MnFeTi3O8 [Cm]
functional: r2SCAN meta-GGA
remark: not the ground state; doubtful: the cell and its end members may not have kept one structure
enthalpy of mixing ΔH_mix from the C2/m end members Fe2Ti3O8 and Mn2Ti3O8: 11.88 meV/atom

ZrS2I2 [C2/m], free-standing 2D crystal, 1-layer slab
functional: DFT-LDA
IP: 6.05 eV